At the r²SCAN+rVV10 level, one Ar atom in amorphous Si40O70 cell representing SiOₓ at x = 1.75 (at one cell's bottleneck, in a ring of 7 Si and 7 O atoms, centred 1.96 Å from the nearest atom of the undisturbed glass, closest contact Ar to O 2.60 Å, at the transition state) (remark: the glass is a bond-switching model) shows a Bader charge of Ar of 0.00 e, a largest displacement of an atom of the glass of 0.66 Å and a strain energy of the glass of 0.70 eV.
At the HSE06 + Boltzmann transport with a constant mean free path level, hexagonal MgNi3B2 (P6_422, #181) (r2SCAN structure) (remark: not checked against measurements) shows a transverse orbital magnetoresistance Δρ/ρ (averaged over three axes, with field times mean free path at 100 T nm) of 2.0 %, a transverse orbital magnetoresistance Δρ/ρ (averaged over three axes, with field times mean free path at 1000 T nm) of 64 %, a longitudinal orbital magnetoresistance Δρ/ρ (averaged over three axes, with field times mean free path at 100 T nm) of 0.89 % and a longitudinal orbital magnetoresistance Δρ/ρ (averaged over three axes, with field times mean free path at 1000 T nm) of 20 %.
At the rev-vdW-DF2//r²SCAN+rVV10 level, Sn(NMe2)4 adsorbed on α-quartz SiO2(0001) with 9.7 geminal silanols per nm² (coverage 0.70 per nm², reacted: SnC8H26N4 (with H2 from the surface, on O)) (remark: the same calculation in r2SCAN+rVV10 missed its lab check; other products may be lower) shows a reactive adsorption energy from the gas (negative if exothermic) of -1.67 eV.
At the LAK level, an amorphous SiO2 MIM capacitor with (0001)-oriented Ru electrodes, 1.1 added O atoms per nm² and one Ru replaced by Al (in the electrode's outer plane at interface 1, at a site bonded to 1 O + 9 Ru, 10.5×10¹³ per cm²) (remark: one site in one model; only its sign was checked against measurements) shows a shift of the electron barrier (positive if the effective work function rises) of -0.07 eV.
According to PBEsol on r²SCAN geometries, the recoil ejection of Cu from the surface of clean (100) surface of copper (kick along the outward normal to the Cu atom, which has 8 Cu-Cu bonds to the surface and is outermost, 1.01 nm² cell at 0 K) (remark: the same calculation in r2SCAN missed its lab check on differences between elements' cohesive energies) has a frozen-atom removal energy (to take neutral Cu far away with every atom frozen) of 4.76 eV.
According to HSE06 on r²SCAN geometries, an In atom (with a share of the trapped electrons; neighbours O at 2.11, 2.15 and 2.20 Å; nearest metal In at 2.80 Å; 2.22 Å from the defect) at an O vacancy holding one H (charge -1; as H on metal; the missing O was bonded to 2 In and 2 Ga; nearest metals Ga at 2.0 Å, In at 2.1 Å, In at 2.2 Å, Ga at 2.2 Å and In at 3.5 Å) in amorphous InGaZnO_x (In/Ga/Zn molar ratio 3/2/1) (remark: such values missed their lab check, which had only other elements; a learned potential made the glass; metals trap two of the electrons, and in HSE06 such forms are almost never as stable as charge +1) has a quadrupole coupling C_Q of ¹¹⁵In of -401 MHz and a field-gradient asymmetry η of 0.07.
According to harmonic transition-state theory on optB88-vdW//rev-vdW-DF2, the dissociation of NH2* into NH* and H* on Si-terminated hexagonal MoSi2(10-11) (remark: the same calculation in rev-vdW-DF2 missed its lab check on barriers) has a log10 of the forward rate constant in s⁻¹ (200 °C) of 0.7, a log10 of the forward rate constant in s⁻¹ (300 °C) of 2.9, a log10 of the forward rate constant in s⁻¹ (400 °C) of 4.5 and a log10 of the backward rate constant in s⁻¹ (300 °C, per site at unit coverages) of 2.7.
According to r²SCAN+rVV10, the reaction Si-N + HF → Si-F + H-N of one molecule with one Si-N bond in a-Si3N4 (at one 1.66 Å bond picked for a low transition state, with the attacked Si bonded to 4 N, and the leaving N to 3 Si at angles of 113° and 121° to the bond) (remark: a learned potential made the glass) has a zero-point correction to the energy of the molecule beside the bond before it reacts (relative to the free gas and the empty glass) of 0.06 eV.
According to transition-state theory on rev-vdW-DF2//r²SCAN+rVV10, tetrakis(dimethylamido)hafnium adsorbed on a full inhibitor layer of ethanol (bound by EtOH + OH* → C2H5O* + H2O; 4.7 per nm²), less one molecule per cell, on non-crystalline Ta2O5 with 4.7 surface OH groups per square nanometer (1.27 nm² cell) (remark: not checked against measurements; one patch of a glass that a learned potential made; the slab has a lower form; with estimated vibrations) has a Arrhenius activation energy of molecular desorption (250 °C) of 1.29 eV, a log10 of the rate constant of molecular desorption in s⁻¹ (150 °C) of 8.4 and a log10 of the rate constant of molecular desorption in s⁻¹ (250 °C) of 11.3.
At the r²SCAN-D4//ωB97X-D3(BJ) level, the reaction GaCl(NH3)(g) + e⁻ → GaCl⁻(g) + NH3⁺(g) + e⁻ (remark: not checked against measurements) shows a thermochemical threshold energy at 0 K of 10.04 eV.
According to r²SCAN+rVV10//rev-vdW-DF2, the reaction C2H2* + O* → CHC* + OH* on the Co(0001) surface (remark: the same calculation in rev-vdW-DF2 missed its lab check) has an activation barrier from the separately adsorbed reactants of 1.37 eV.
According to LDA, anatase TiO2 with 1 Si for Ti in 8 formula units ((001) film at -2% biaxial strain, space group P2, the ideal anatase cell's axes a ≤ b) (remark: the same calculation in r2SCAN+rVV10 missed its lab check; r2SCAN+rVV10 missed a lab check of how strain shifts anatase's soft mode) has a soft-mode frequency along a of 499 cm-1, a soft-mode frequency along b of 499 cm-1, a soft-mode frequency along c of 373 cm-1, a soft-mode share of the ionic permittivity along a of 0.10, a soft-mode share of the ionic permittivity along b of 0.10 and a soft-mode share of the ionic permittivity along c of 0.64.
According to ωB97M-V//ωB97X-D3(BJ), the gas-phase dissociation Ta(SiCl3)Cl4⁻ (rearranged) → TaCl4⁻ + SiCl3 (remark: not checked against measurements; a ground state's spin is unsure) has a dissociation energy at 0 K of 3.07 eV.
At the detailed balance with unit sticking on r²SCAN+rVV10//rev-vdW-DF2 level, AlHCl2 on the mixed aluminum/nickel-terminated NiAl (110) surface (remark: the same calculation in rev-vdW-DF2 missed its lab check on binding energies) shows a log10 of the desorption rate constant in s⁻¹ (200 °C) of -6.5, a log10 of the desorption rate constant in s⁻¹ (300 °C) of -2.5 and a log10 of the desorption rate constant in s⁻¹ (400 °C) of 0.3.
According to r²SCAN on HSE06 geometries, an oxygen divacancy (VO–VO) in monoclinic ZrO2 (P2_1/c, #14) (charge -1, spin 1/2, on the O site with 4 Zr at a mean 2.21 Å and the O site with 4 Zr at a mean 2.21 Å, about Ci symmetry, nucleus: Zr with 7 O at 2.03 to 2.29 Å, 3.93 Å from the atom with the most spin, mean of 2 alike) (remark: hardly checked against measurements for such a metal; much of the isotropic part may be the PAW potential's error; the isotropic part is numerically unsure by about 3 MHz; the orbital term is left out, and may be large; the isotropic part lacks core polarization; in a test radical the isotropic part was over 25% off the all-electron value) has an isotropic ⁹¹Zr hyperfine coupling a of -2.41 MHz.
At the a collision-limit estimate on PBE0-D3(BJ) level, the gas-phase reaction [InMe2(NMe2)]2 → 2 InMe2(NMe2) (remark: not checked against measurements) shows a log10 of an upper bound on the high-pressure rate constant in s⁻¹ (200 °C) of -1.2, a log10 of an upper bound on the high-pressure rate constant in s⁻¹ (300 °C) of 2.5 and a log10 of an upper bound on the high-pressure rate constant in s⁻¹ (400 °C) of 5.0.
At the r²SCAN-D4//ωB97X-D3(BJ) level, the gas-phase ion-pair formation e⁻ + Ti(OiPr)4 → Ti(OiPr)3⁺ + OiPr⁻ + e⁻ (remark: not checked against measurements) shows a thermochemical threshold energy at 0 K of 8.59 eV.
According to PBE0-D3(BJ)/SMD//B3LYP-D4, the aqueous cleavage of the Si-O bond of SiF3-OSi(OSiH3)3 (a cluster model of SiO2) by OH⁻ (3 further explicit waters, etchant at 1 mol/L, associative path) (remark: this method missed its lab check) has a Gibbs energy barrier at 25 °C (largest rise from the reactants or any minimum reached first) of 68.7 kJ/mol and a log10 of the Eyring rate per bond in s⁻¹ (25 °C, 1 mol/L of etchant) of 0.8.
According to optB88-vdW//rev-vdW-DF2, Co(CO)2 adsorbed on the mixed cobalt/silicon-terminated (100) face of CoSi already covered with 8.5 SiCl species per square nanometer (1.17 nm² cell) (remark: the same calculation in rev-vdW-DF2 missed its lab check on clean surfaces; the layer rearranges into a higher form than its reference, and a lower one may exist; the search may have missed a lower arrangement of the layer) has a formation energy (against Co(s), CH4(g), H2O(g) and H2(g)) of 3.17 eV and a change in adsorption energy from the clean surface (positive if weaker) of 1.08 eV.
At the B2GP-PLYP-D3(BJ)//ωB97X-D3(BJ) level, the gas-phase dissociative electron attachment e⁻ + MoCl2(OEt) → MoCl(OEt)⁻ + Cl (remark: not checked against measurements) shows a thermochemical threshold energy at 0 K of 2.87 eV.
According to harmonic transition-state theory on r²SCAN+rVV10//rev-vdW-DF2, the reaction CHCHCCH* → C2H2* + CHC* on Mo(110) (remark: the same calculation in rev-vdW-DF2 missed its lab check on barriers) has a log10 of the forward rate constant in s⁻¹ (200 °C) of 9.0, a log10 of the forward rate constant in s⁻¹ (300 °C) of 9.7, a log10 of the forward rate constant in s⁻¹ (400 °C) of 10.2 and a log10 of the backward rate constant in s⁻¹ (300 °C, per site at unit coverages) of -0.2.
According to LAK on r²SCAN geometries, GaAs (F-43m) with S replacing 1.56% of the As atoms (3.4×10²⁰ cm⁻³) (periodic array of neutral dopants, at the undoped r2SCAN lattice, no spin-orbit coupling) (remark: the same calculation in HSE06 missed its lab check; the Fermi level is uncertain; the sampled k-points may miss some valleys) has a Fermi level above the valence band edge of 1.886 eV and a rise of the absorption edge of 0.515 eV.
According to HSE06 on r²SCAN geometries, an In atom (bonded to 6 O; to 5 O without the defect; 3.51 Å from the defect) at interstitial H (charge -1; as H on metal; nearest metals In at 1.9 Å, In at 2.0 Å, In at 2.2 Å, Zn at 2.9 Å and In at 3.5 Å) in amorphous InGaZnO_x (In/Ga/Zn molar ratio 5/1/6) (remark: such values missed their lab check, which had only other elements; a learned potential made the glass; usually not the lowest form at this charge; includes a lasting rearrangement of the glass; the sign means little, as η is near 1) has a quadrupole coupling C_Q of ¹¹⁵In of 121 MHz.
According to r²SCAN + Landauer transport, Mn substituting for Al at the Σ5 (210)[001] symmetric tilt grain boundary in L12 Al3Sc (0.89 solute atoms per nm²) (remark: this method missed its lab check on pure metals' clean boundaries; what a magnetic solute adds depends strongly on the functional; may not be converged) has a specific resistance of one spin channel alone (spin up) of 4.11 fΩ m² and a specific resistance of one spin channel alone (spin down) of 3.46 fΩ m².
At the LDA level, rutile TiO2 ((110) film strained 50% of the way to the lattice of SnO2, space group Ima2, the ideal rutile cell's axes a ≤ b, single domain at 0 K and fixed strain) (remark: the same calculation in r2SCAN+rVV10 missed its lab check; the cell is polar, so this may be a frozen ferroelectric's response; its symmetry isn't settled; undoped rutile TiO2 comes out much too soft) shows a permittivity between fields of ±1 MV/cm (normal to the film) of 65.8, a polarization induced by 1 MV/cm (normal to the film) of 5.73 μC/cm² and an energy density stored at 1 MV/cm (normal to the film) of 2.88 J/cm³.
According to ωB97M-V//ωB97X-D3(BJ), the fragmentation pathway [LaBr2(NH2)]⁺ → LaBr(NH2) + [Br]⁺ (gas phase) (remark: not checked against measurements) has a dissociation energy at 0 K of 7.80 eV.
According to ωB97M-V//ωB97X-D3(BJ), the dipolar dissociation (DD) channel e⁻ + AsOCl → Cl⁻ + [AsO]⁺ + e⁻ (gas phase) (remark: not checked against measurements) has a thermochemical threshold energy at 0 K of 8.18 eV.
At the RPBE ΔSCF on r²SCAN+rVV10 geometries level, a Cl atom (bonded to Ta) of intact adsorbed TaCl5 on bare TiSi2 (001) substrate (C54 phase) (coverage 0.64 per nm²) (remark: not checked against measurements; the thin slab distorts; the surface is metastable, as it has a lower form; at best metastable, as a reacted form is lower; a charge-transfer final state, so the main line may lie higher) shows a core-level Cl 2p3/2 binding-energy shift (relative to Cl bonded to Ta in gaseous TaCl5, 2.27 Å from its heavy neighbour, after adding the adsorbate-free surface's work function) of -5.00 eV.
According to B2GP-PLYP-D3(BJ)//ωB97X-D3(BJ), gaseous TaHF (name: fluorohydridotantalum) (remark: not checked against measurements; a ground state's spin is unsure; spin-contaminated) has a vertical electron affinity of 0.98 eV and an adiabatic electron affinity of 1.07 eV.
According to rev-vdW-DF2, an ordered monolayer of the carboxylic acid C3H6O2 (R-COOH → RCOO* + H*, R = ethyl, H* on a surface anion) on bare (111) surface of Cu2O (remark: this kind of calculation missed its lab check; a non-stoichiometric surface may be more stable; at one density or more, not every molecule is bonded to the surface; at one density or more, protons moved, so the layer isn't quite the equation's product; at one density or more, includes a rearrangement of the surface) has a packing density with the lowest energy per molecule (out of 3.23 and 4.84) of 3.23 molecules/nm².
At the HISS level, missing oxygen atom in the amorphous InGaZnO4 network (168-atom sample no. 5, Fermi level at the conduction band minimum, against ½O2) (remark: a learned potential made the glass; not checked against measurements; corrected for the glass's own relaxation) shows a lowest formation energy plus long-range migration barrier (charge +2) of 4.57 eV.
According to DD-r²SCAN, Hf-site Cr (CrHf) in monoclinic HfO2 (net spin 2 μB at charge 0 and 3 μB at charge -1) has a mass-weighted displacement ΔQ between the charge states (0/-1) of 2.17 amu^½ Å and a largest displacement of an atom between the charge states (0/-1) of 0.13 Å.